InGaZnO<sub>4</sub> (amorphous, quench rate = 270 K/ps), 18 O atoms (those within 4 Å of the defect) at an O vacancy holding one H (charge -1; as H on metal; the missing O was bonded to 1 In, 1 Ga and 1 Zn; nearest metals Zn at 1.6 Å, In at 2.0 Å, Ga at 2.5 Å, Zn at 3.1 Å and Zn at 3.5 Å) by DFT (r2SCAN) (remark: not checked against measurements; a learned potential made the glass; it may ionize in a larger cell; metals trap two of the electrons, and in HSE06 such forms are almost never as stable as charge +1; includes a lasting rearrangement of the glass; without the cell's charged background, about 0.2 eV higher per unit of positive charge) → mean initial-state O 1s binding-energy shift (relative to the same atoms without the defect) 0.05 eV